formula; symmetry; case; functional; remark; result
Ga3AlO6; P-1; Mo on Al's site; the study of a defect in HSE06 (with r2SCAN's lattice and size correction); -; "defect's donor level by HSE06, below the conduction-band bottom 0.85 eV; defect's deepest level by HSE06, from the nearer band edge 1.93 eV"
monticellite (CaMgSiO4); Pnma; In on Mg's site; the study of a defect in HSE06 (with r2SCAN's lattice and size correction); -; "defect's donor level by HSE06, below the conduction-band bottom 1.50 eV; defect's acceptor level by HSE06, above the valence-band top 5.03 eV; defect's deepest level by HSE06, from the nearer band edge 1.50 eV"
CdSiN2; Pna2_1; chromium dopant on a cadmium site (Cr_Cd); the study of a defect in HSE06 (with r2SCAN's lattice and size correction); -; "defect's donor level by HSE06, below the conduction-band bottom 1.39 eV; defect's deepest level by HSE06, from the nearer band edge 1.39 eV"
Sr6Nb2O11; P1; iridium dopant on a strontium site (Ir_Sr); the study of a defect in HSE06 (with r2SCAN's lattice and size correction); -; "defect's donor level by HSE06, below the conduction-band bottom 2.36 eV; defect's acceptor level by HSE06, above the valence-band top 2.78 eV; defect's deepest level by HSE06, from the nearer band edge 2.36 eV"
Sc2O3; R-3c; V on Sc's site; the study of a defect in HSE06 (with r2SCAN's lattice and size correction); -; "defect's donor level by HSE06, below the conduction-band bottom 3.24 eV; defect's acceptor level by HSE06, above the valence-band top 4.26 eV; defect's deepest level by HSE06, from the nearer band edge 2.79 eV"
Sc2Te3; Fddd; aluminum interstitial defect (Al_i); a hydrogen-like model (on r2SCAN+rVV10's band mass); a hydrogen-like estimate; defect's donor level by HSE06, below the conduction-band bottom 0.01 eV
BeCdSi2P4; I-4; tin dopant on a beryllium site (Sn_Be); the study of a defect in HSE06 (with r2SCAN's lattice and size correction); -; "defect's donor level by HSE06, below the conduction-band bottom 0.06 eV; defect's deepest level by HSE06, from the nearer band edge 0.72 eV"
Sc4Ti3O12; P-1; nitrogen interstitial defect (N_i); the study of a defect in HSE06 (with r2SCAN's lattice and size correction); -; "defect's donor level by HSE06, below the conduction-band bottom 2.02 eV; defect's acceptor level by HSE06, above the valence-band top 2.55 eV; defect's deepest level by HSE06, from the nearer band edge 2.12 eV"
BiInTe3; P2_1/m; germanium dopant on a bismuth site (Ge_Bi); the study of a defect in HSE06 (in r2SCAN+rVV10's lattice); -; "defect's donor level by HSE06, below the conduction-band bottom 0.31 eV; defect's acceptor level by HSE06, above the valence-band top 0.39 eV; defect's deepest level by HSE06, from the nearer band edge 0.31 eV"
KHoO2; R-3m; niobium dopant on a holmium site (Nb_Ho); the study of a defect in HSE06 (with r2SCAN's lattice and size correction); 4f levels left out; "defect's donor level by HSE06, below the conduction-band bottom 1.45 eV; defect's acceptor level by HSE06, above the valence-band top 4.70 eV; defect's deepest level by HSE06, from the nearer band edge 2.23 eV"
Er4Zr3O12; P-1; chromium dopant on a zirconium site (Cr_Zr); the study of a defect in HSE06 (with r2SCAN's lattice and size correction); 4f levels left out; "defect's donor level by HSE06, below the conduction-band bottom 4.71 eV; defect's acceptor level by HSE06, above the valence-band top 1.99 eV; defect's deepest level by HSE06, from the nearer band edge 1.99 eV"
GaNb(PO4)2(SO4); Cc; germanium dopant on a gallium site (Ge_Ga); the study of a defect in HSE06 (with r2SCAN's lattice and size correction); -; "defect's donor level by HSE06, below the conduction-band bottom 0.94 eV; defect's deepest level by HSE06, from the nearer band edge 0.94 eV"
BiSb3Te6; R3m; zirconium dopant on an antimony site (Zr_Sb); a hydrogen-like model (on r2SCAN+rVV10's band mass); a hydrogen-like estimate; "defect's donor level by HSE06, below the conduction-band bottom 0.00 eV; defect's deepest level by HSE06, from the nearer band edge 0.00 eV"
SnGe4O9; C2; bismuth dopant on a tin site (Bi_Sn); the study of a defect in HSE06 (with r2SCAN's lattice and size correction); -; "defect's donor level by HSE06, below the conduction-band bottom 1.85 eV; defect's acceptor level by HSE06, above the valence-band top 3.23 eV; defect's deepest level by HSE06, from the nearer band edge 1.85 eV"
2H-SiC; -; chromium dopant on a silicon site (Cr_Si); the study of a defect in HSE06 (on r2SCAN's structures); -; "defect's donor level by HSE06, below the conduction-band bottom 3.14 eV; defect's acceptor level by HSE06, above the valence-band top 2.32 eV; defect's deepest level by HSE06, from the nearer band edge 0.85 eV"
1T-HfS2; -; tantalum dopant on a hafnium site (Ta_Hf); the study of a defect in HSE06 (with r2SCAN+rVV10's lattice and size correction); -; "defect's donor level by HSE06, below the conduction-band bottom 0.39 eV; defect's acceptor level by HSE06, above the valence-band top 1.72 eV; defect's deepest level by HSE06, from the nearer band edge 0.39 eV"
BiInS3; P21/m; V on Bi's site; the study of a defect in HSE06 (with r2SCAN+rVV10's lattice and size correction); -; "defect's donor level by HSE06, below the conduction-band bottom 1.62 eV; defect's acceptor level by HSE06, above the valence-band top 1.18 eV; defect's deepest level by HSE06, from the nearer band edge 0.82 eV"
CuHg2BSe4; I-4; magnesium interstitial defect (Mg_i); a hydrogen-like model (on r2SCAN's band mass); a hydrogen-like estimate; "defect's donor level by HSE06, below the conduction-band bottom 0.00 eV; defect's deepest level by HSE06, from the nearer band edge 0.01 eV"
calcium ferrite-type SrIn2O4; -; chlorine dopant on an oxygen site (Cl_O); a hydrogen-like model (on r2SCAN's band mass); a hydrogen-like estimate; "defect's donor level by HSE06, below the conduction-band bottom 0.02 eV; defect's deepest level by HSE06, from the nearer band edge 0.02 eV"
GaAlSe3; Cc; ruthenium dopant on a gallium site (Ru_Ga); the study of a defect in HSE06 (with r2SCAN+rVV10's lattice and size correction); -; "defect's donor level by HSE06, below the conduction-band bottom 1.80 eV; defect's acceptor level by HSE06, above the valence-band top 1.47 eV; defect's deepest level by HSE06, from the nearer band edge 1.06 eV"
Mg3ZnO4; Pm-3m; gallium dopant on a magnesium site (Ga_Mg); a hydrogen-like model (on r2SCAN's band mass); a hydrogen-like estimate; "defect's donor level by HSE06, below the conduction-band bottom 0.03 eV; defect's deepest level by HSE06, from the nearer band edge 0.03 eV"
CdBeSe2; Pna21; Fe on Be's site; the study of a defect in HSE06 (with r2SCAN's lattice and size correction); -; "defect's donor level by HSE06, below the conduction-band bottom 2.29 eV; defect's deepest level by HSE06, from the nearer band edge 0.51 eV"
ScSb3Te6; R-3m; silicon dopant on an antimony site (Si_Sb); the study of a defect in HSE06 (with r2SCAN+rVV10's lattice and size correction); -; "defect's donor level by HSE06, below the conduction-band bottom 0.80 eV; defect's acceptor level by HSE06, above the valence-band top 0.29 eV; defect's deepest level by HSE06, from the nearer band edge 0.29 eV"
monoclinic Ba2Y2O5; C2/m; manganese on the yttrium site; the study of a defect in HSE06 (with r2SCAN's lattice and size correction); -; "defect's donor level by HSE06, below the conduction-band bottom 3.13 eV; defect's acceptor level by HSE06, above the valence-band top 2.02 eV"
MgCdSi2As4; I-4; nickel dopant on a silicon site (Ni_Si); the study of a defect in HSE06 (with r2SCAN's lattice and size correction); -; "defect's donor level by HSE06, below the conduction-band bottom 1.76 eV; defect's acceptor level by HSE06, above the valence-band top 0.40 eV; defect's deepest level by HSE06, from the nearer band edge 0.82 eV"
B4 ZnO; -; aluminum dopant on a zinc site (Al_Zn); a hydrogen-like model (on r2SCAN's band mass); a hydrogen-like estimate; "defect's donor level by HSE06, below the conduction-band bottom 0.03 eV; defect's deepest level by HSE06, from the nearer band edge 0.03 eV"
HfZrO4; P-1; tellurium dopant on a zirconium site (Te_Zr); the study of a defect in HSE06 (with r2SCAN's lattice and size correction); -; "defect's donor level by HSE06, below the conduction-band bottom 3.45 eV; defect's deepest level by HSE06, from the nearer band edge 1.97 eV"
Mg2CdZnSe4; I-42m; vanadium dopant on a cadmium site; the study of a defect in HSE06 (with r2SCAN+rVV10's lattice and size correction); -; "defect's donor level by HSE06, below the conduction-band bottom 1.24 eV; defect's deepest level by HSE06, from the nearer band edge 1.24 eV"
Ga7AlP8; F-43m; silicon dopant on a gallium site (Si_Ga); the study of a defect in HSE06 (with r2SCAN's lattice and size correction); -; "defect's donor level by HSE06, below the conduction-band bottom 0.13 eV; defect's deepest level by HSE06, from the nearer band edge 0.13 eV"
Zr7O11N2; P1; V on Zr's site; the study of a defect in HSE06 (with r2SCAN's lattice and size correction); -; "defect's donor level by HSE06, below the conduction-band bottom 3.84 eV; defect's acceptor level by HSE06, above the valence-band top 1.42 eV; defect's deepest level by HSE06, from the nearer band edge 1.42 eV"
BaBi2O4; C2/m; V on Bi's site; the study of a defect in HSE06 (with r2SCAN+rVV10's lattice and size correction); -; "defect's donor level by HSE06, below the conduction-band bottom 1.05 eV; defect's acceptor level by HSE06, above the valence-band top 2.73 eV; defect's deepest level by HSE06, from the nearer band edge 1.54 eV"
In3AlAs4; P-43m; germanium dopant on an aluminum site (Ge_Al); a hydrogen-like model (on r2SCAN+rVV10's band mass); a hydrogen-like estimate; "defect's donor level by HSE06, below the conduction-band bottom 0.01 eV; defect's deepest level by HSE06, from the nearer band edge 0.01 eV"